Q: What does GGA-PBE give for ZrCo2B (R-3m)?
A: The shear modulus is 40 GPa and the E is 111 GPa.

Task: estimate the r2SCAN meta-GGA result for LiPt2Cu (P63/mmc).
Answer: shear modulus 65 GPa and E 171 GPa

Q: What does r2SCAN+rVV10 give for Rb2PtC2 (P-3m1)?
A: The shear modulus is 18.2 GPa and the E is 47.7 GPa.

Q: What does r2SCAN meta-GGA give for WOs3B (P63/mmc)?
A: The shear modulus is 142 GPa and the E is 378 GPa.

Q: What does r2SCAN+rVV10 give for thallium chloride (I41/amd)?
A: The shear modulus is 5 GPa and the E is 13 GPa.
Experiment gives TlCl (Pm-3m) a shear modulus of 9.2 GPa and a Young's modulus of 24 GPa.

Q: What does r2SCAN meta-GGA give for Y3Au7In2 (Immm)?
A: The shear modulus is 15 GPa and the E is 43 GPa.

Task: estimate the r2SCAN meta-GGA result for LuZn4 (I4/mmm).
Answer: shear modulus 25 GPa and E 68 GPa

Q: What does r2SCAN meta-GGA give for YCo2Ru2B4 (Pmmn)?
A: The shear modulus is 117 GPa and the E is 304 GPa.

Q: What does r2SCAN meta-GGA give for LiMgB (P63/mmc)?
A: The shear modulus is 36 GPa and the E is 85 GPa.

Q: What does r2SCAN meta-GGA give for Ti3VCo2B4 (Cmmm)?
A: The shear modulus is 173 GPa and the E is 411 GPa.

Task: estimate the r2SCAN meta-GGA result for Pt6Sb (P4/mmm).
Answer: shear modulus 62.3 GPa and E 171 GPa

Task: estimate the GGA-PBE result for Na3BS3 (C2/c).
Answer: shear modulus 12.5 GPa and E 30 GPa

Q: What does GGA-PBE give for nickel arsenic sulfide (P213)?
A: The shear modulus is 60 GPa and the E is 152 GPa.

Q: What does r2SCAN+rVV10 give for Cs2WO3Te (Cmc21)?
A: The shear modulus is 7 GPa and the E is 18 GPa.

Q: What does r2SCAN meta-GGA give for NaCrTiO4 (P21/m)?
A: The shear modulus is 45 GPa and the E is 116 GPa.

Q: What does r2SCAN meta-GGA give for 2H-LiTaS2?
A: The shear modulus is 65.2 GPa and the E is 158 GPa.

Task: estimate the r2SCAN meta-GGA result for Gd3GaBr3 (Pm-3m).
Answer: shear modulus 32 GPa and E 79 GPa

Q: What does r2SCAN meta-GGA give for YNiGa4 (Cmcm)?
A: The shear modulus is 53 GPa and the E is 135 GPa.

Task: estimate the r2SCAN+rVV10 result for RbAuTiTe3 (P21/m).
Answer: shear modulus 16 GPa and E 41 GPa

Q: What does r2SCAN meta-GGA give for B2 YIr (no spin)?
A: The shear modulus is 27 GPa and the E is 77 GPa.

Q: What does r2SCAN meta-GGA give for MoReB (Ima2)?
A: The shear modulus is 178 GPa and the E is 457 GPa.

Task: estimate the r2SCAN meta-GGA result for Zr2Pt2Sn (P42/mnm).
Answer: shear modulus 63 GPa and E 167 GPa

Task: estimate the r2SCAN+rVV10 result for KBe2(BO3)F2 (R-3c).
Answer: shear modulus 42 GPa and E 101 GPa

Q: What does GGA-PBE give for DyPt2In (P63/mmc)?
A: The shear modulus is 36.9 GPa and the E is 101 GPa.

Task: estimate the r2SCAN meta-GGA result for Tc2NiBe3 (P63/mmc).
Answer: shear modulus 150 GPa and E 374 GPa

Task: estimate the r2SCAN meta-GGA result for Co2ZnGeSi (P3m1).
Answer: shear modulus 79 GPa and E 207 GPa

Task: estimate the r2SCAN meta-GGA result for KGdBe2Ge2 (P-3m1).
Answer: shear modulus 39.4 GPa and E 94 GPa

Q: What does GGA-PBE give for Ti4Ta5Ru9 (P-3m1)?
A: The shear modulus is 43.4 GPa and the E is 123 GPa.

Task: estimate the GGA-PBE result for Ho2ReOsB4 (Pmn21).
Answer: shear modulus 130 GPa and E 324 GPa

Task: estimate the r2SCAN meta-GGA result for δ-tungsten mononitride (P-6m2).
Answer: shear modulus 175.2 GPa and E 459 GPa
In experiments on WN (phase not stated), the Young's modulus is 390 GPa (single crystal).

Q: What does r2SCAN meta-GGA give for V2Zn4O (R-3m)?
A: The shear modulus is 76 GPa and the E is 187 GPa.

Q: What does r2SCAN+rVV10 give for NaSrBi6 (Fm-3m)?
A: The shear modulus is 11 GPa and the E is 30 GPa.